{"formula": "orthorhombic Hf2TaTiN4", "sg": "#65", "xc": "LDA", "remark": "doubtful: it includes the strain energy of another functional's geometry", "E_f [eV atom⁻¹]": -2.21}